Computed values

1. cubic CGa₂Hf₆N (No. 225): DFT-r2SCAN shear modulus 39 GPa, Young's modulus 108 GPa